compound  symmetry  functional  remark  electronic DOS in a window of about ±0.4 eV centered on the Fermi energy [states/eV per atom]  spin polarisation of the electronic states near the Fermi level [%]  highest spin magnetic moment among all atomic sites [Bohr magnetons]
TiMnCrO6  P312  EV93  not the ground state  0.331  99.84  2.722